CuMoS3 (Pmc2_1, #26) / r²SCAN / energy of formation -0.55 eV per atom
TiNbAl2 (Cmmm, #65) / r²SCAN / volume 16.4 Å³ per atom